Simulation summary

When fluorine in an interstitial position paired with chlorine at the carbon position (Fᵢ–Cl(C)) in 4H-CSi (space group P6₃mc) (at the k site of C, total magnetic moment 0 μ_B for q = +2 and 1 μ_B for q = +1) is calculated with r²SCAN + one-dimensional multiphonon theory with HSE06 coupling (remark: other routes probably dominate; such values missed their lab check badly, and real capture can be far faster), the direct multiphonon capture cross-section at 300 K (hole capture at charge +1) is 2e-24 cm².

We ran PBEsol on HSE06 geometries on Cu on Zn's site next to Si on Zn's site in wurtzite ZnO (space group P63mc) (charge +2, spin 1/2, about C1 symmetry, nucleus: Cu with 3 O at 1.88 to 1.89 Å, part of the defect and with the most spin) (remark: transition-metal guests' couplings missed their lab check; the orbital term is left out, and may be large) and found that its axial ⁶³Cu hyperfine coupling b (A∥ = a + 2b) is -199 MHz.

When the gas-phase ligand exchange Co(Me-amd)2 + SiH2Cl2 → Co(Me-amd)Cl + SiH2ClN(C(CH3)(NCH3))(CH3) (Me-amd: N,N'-dimethylacetamidinate) is calculated with ωB97X-D3(BJ), the reaction entropy at 298 K and 1 bar is 18.7 J/(mol K) and the zero-point contribution to the reaction enthalpy is 4.0 kJ/mol.

When a hydrogen ion (proton) bound to O at the 180° ferroelectric domain wall on (110) in polar orthorhombic (Pca2₁) Hf₀.₅Zr₀.₅O₂ (tetragonal pattern inverted, polar layers aligned, layer-by-layer cation ordering along c, defect charge q = +1, located at (0.25, 0.75, 0.25) of the non-polar parent cell, 3-coordinate O site, one defect per 74 Å² of wall, oxygen crossing the cation plane as the wall moves) is calculated with r²SCAN+rVV10 (remark: not checked against measurements; depends on the cell's width), the barrier for the same area of wall without the defect is 0.245 eV.